First-principles data

The reaction Si-CH3 + HCl → Si-Cl + CH4 of one molecule with one Si-CH3 bond in Si<sub>22</sub>C<sub>22</sub>O<sub>33</sub>H<sub>66</sub> model of organosilicate glass (SiCOH) with a methyl-to-silicon ratio of 1 (attack at the Si of one SiO3C1 unit, 1.84 Å bond taken as typical, leaving C attached to 3 H and 1 Si at 111°, 111° and 111° to this bond) was studied in rev-vdW-DF2 on r2SCAN+rVV10 geometries (remark: the same calculation in r2SCAN+rVV10 missed its lab check on reaction energies; the glass is a bond-switching model), where its final-state energy relative to the free reactant molecule and pristine glass (by-product in the gas phase, negative if exoergic) equals -1.03 eV.
An Au<sub>Si</sub> center in alpha-quartz silica [P3<sub>2</sub>21, #154] (charge -2, spin 1/2, about C1 symmetry, nucleus: O with 1 Si at 1.55 Å and 1 Au at 2.38 Å, 2.38 Å from the atom with the most spin) was studied in hybrid DFT (HSE06), where its ¹⁷O HFC principal value A<sub>ii</sub> (lowest in magnitude) equals -21.3 MHz, its oxygen-17 hyperfine interaction tensor eigenvalue with the middle absolute value equals -21.4 MHz, its largest-magnitude principal value of the ¹⁷O hyperfine tensor equals -51.0 MHz and its core-polarization contribution to the ¹⁷O isotropic hyperfine coupling constant equals 7.81 MHz.
the surface vacancy V_Al on Al/Cu-terminated CuAl(20-1) (C2/m phase) (ideal cut, cell with β = 125°) was studied in r2SCAN + transition-state theory with r2SCAN vibrations (remark: this method missed its lab check on pure metals' adatoms; a lower form of the defect may exist; another, rearranged cut of this plane is lower; this ideal face wouldn't be stable in equilibrium), where its log10 D of the defect itself, not weighted by its concentration, in cm²/s at 300 °C along [0-10] equals -10.0, its base-10 logarithm of the surface mass-transport coefficient δD in cm³ s⁻¹ in the [0-10] direction at 100 °C, stoichiometric material equals -35.8, its base-10 logarithm of the surface mass-transport coefficient δD in cm³ s⁻¹ in the [0-10] direction at 300 °C, stoichiometric material equals -26.6 and its base-10 logarithm of the surface mass-transport coefficient δD in cm³ s⁻¹ in the [0-10] direction at 400 °C, stoichiometric material equals -24.0.
A Ni<sub>i</sub> center in 4H-silicon carbide (4H stacking, Q = +1 e, electron spin 1/2, symmetry ≈ Cs) was studied in hybrid DFT (HSE06), where its total carbon spin population equals 0.32 electrons, its total nickel spin population equals 0.64 electrons and its total silicon spin population equals 0.04 electrons.
Within DFT (r2SCAN), one F atom replacing one O atom in a-InGaZnO<sub>4</sub> at a reduced density of 5.53 g/cm³ (charge -1, as a fluoride ion, with two electrons trapped near it, with F bonded to Zn at 2.07 Å, In at 2.14 Å, In at 2.60 Å) (remark: a learned potential made the glass; in a larger cell the conduction band may take its electrons) is found to have a highest harmonic wavenumber of the defect with the host atoms frozen of 398 cm⁻¹ and a Bader partial charge on that fluorine of -0.80 e.
Within r2SCAN on r2SCAN+rVV10 geometries, a free-standing rutile (P42/mnm) SnO<sub>2</sub>(101) slab with 10 cation layers (clean surface) (remark: not checked against measurements) is found to have a surface formation energy (mean of both faces) of 1.72 J/m², an energy relative to bulk rutile (P42/mnm) of 292.1 meV per cation and an abs(E<sub>vac</sub>(top face) − E<sub>vac</sub>(bottom face)) of 0.00 eV.
A P<sub>O</sub> center in B1 magnesium oxide (charge +2, spin 1/2, about C2 symmetry, nucleus: P with 1 O at 1.74 Å and 4 Mg at 2.24 to 2.41 Å, part of the defect and with the most spin) was studied in PBEsol on HSE06 geometries (remark: this charge is never the stable one; the isotropic part lacks core polarization; in a test radical the isotropic part was over 25% off the all-electron value), where its isotropic ³¹P hyperfine coupling constant equals 82.4 MHz and its axial hyperfine parameter b of phosphorus-31 (with A∥ = a + 2b) equals 236 MHz.
SiCl<sub>2</sub>I(ads) → SiCl<sub>2</sub>(ads) + I(ads) on Si-terminated Mo<sub>3</sub>Si(110) was studied in harmonic transition-state theory on RPBE//rev-vdW-DF2, where its log10 of the forward rate constant in s⁻¹ at 200 °C equals 11.4, its log10 of the forward rate constant in s⁻¹ at 300 °C equals 11.6, its log10 of the forward rate constant in s⁻¹ at 400 °C equals 11.7 and its log10 of the reverse reaction rate per site in s⁻¹ at unit coverages and 300 °C equals 11.1.
Within r2SCAN+rVV10//rev-vdW-DF2, cyclo[C(CH<sub>2</sub>CH<sub>3</sub>)(SiCl)CHCHCHCH]/δ-Ni<sub>2</sub>Si(100), Ni-terminated (axes b < a < c) (remark: the same calculation in rev-vdW-DF2 missed its lab check) is found to have a formation energy referenced to gas-phase CH<sub>4</sub>, SiH<sub>4</sub>, HCl and H<sub>2</sub> of 4.57 eV.
one Al atom on free-standing monolayer h-BN with a six-atom hole (one ring) whose 6 rim atoms each carry one H was studied in HSE06+rVV10 on r2SCAN+rVV10 geometries (remark: the same calculation in r2SCAN+rVV10 missed its lab check), where its E<sub>sheet</sub> + E<sub>free</sub> atom − E<sub>sheet</sub>+atom at the most stable site equals 0.65 eV, its saddle-point energy for passing through, measured from the free-atom limit equals 0.44 eV, its energy of the lowest-energy site referenced to the adatom on the pristine sheet equals -0.32 eV and its ΔE<sub>TS</sub> for passing through the sheet (ref. adatom on pristine sheet) equals 0.76 eV.
Within DFT-PBEsol, Mg migration by the interstitial mechanism in diamond-cubic Ge [Fd-3m] (path: the lowest for long-range travel, charge +2) is found to have a migration energy of 0.74 eV.
Within r2SCAN+rVV10//rev-vdW-DF2, NH3 adsorbed on Si-terminated NiSi2(111) (remark: the same calculation in rev-vdW-DF2 missed its lab check on binding energies) is found to have a G<sub>ads</sub> (harmonic), 10 Pa, 200 °C of 0.18 eV, a G<sub>ads</sub> (harmonic), 10 Pa, 300 °C of 0.40 eV and a G<sub>ads</sub> (harmonic), 10 Pa, 400 °C of 0.61 eV.